Computed values

We ran vdW-DF-cx on a (010)-oriented surface of Bi2 Cl1 S4 Sc1 (space group C2/m, #12) (t_film = 5.9 Å) and found that its calculated min. direct gap is 0.766 eV. We ran DFT-LDA on a (100)-oriented surface of Ba1 Cs2 I4 (space group C2/m, #12) (t_film = 13.4 Å) and found that its calculated band-gap energy is 3.54 eV.